TiSi (100) (Cmmm), slab thickness = 9.1 Å by PBEsol → average distance from each atom to its closest neighbor 2.620 Å, vertical distance between the film's topmost and bottommost nuclei 7.324 Å, separation of the closest pair of atoms 2.589 Å
GaBP₂ (11-20) (P3m1), slab thickness = 3.5 Å by SCAN → ionization potential 5.82 eV
Zr₂IrAuSn₂ (11-20) (R3m), slab thickness = 4.5 Å by PET-MAD-S 1.6+D3(BJ) (machine-learned potential) → γ_surf 1.84 J m⁻²
ordered In₀.₇₅Ga₀.₂₅Se (Cm), at a (10-10) biaxial strain of +1% by HSE03 (remark: doubtful: the step to a band edge, which was taken from another method's bands, may not hold here) → calculated largest spacing between adjacent energy levels near the Fermi level 0.580 eV, calculated gap between the highest occupied and lowest unoccupied levels 0.580 eV
GaSb, (100) slab, approximately 11 Å thick, with Bi on the outermost Sb sites by r²SCAN → vacuum work function 3.97 eV
Ni₂B (101) (I4/mcm), slab thickness = 6.5 Å by PBE → average distance from each atom to its closest neighbor 2.023 Å, vertical distance between the film's topmost and bottommost nuclei 5.248 Å, separation of the closest pair of atoms 1.954 Å
InGa₂P₃ (P3m1), neutral P monovacancy (next to 1 Ga and 3 In), 24-site supercell, all Δμ = 0 relative to the elemental phases by MACE-MPA-0 (machine-learned potential) → formation energy 1.48 eV
In4AlPAs4 (Cm), neutral In vacancy (site 1 of 4), 30-atom cell, from the pure elements by PBEsol → formation energy 3.39 eV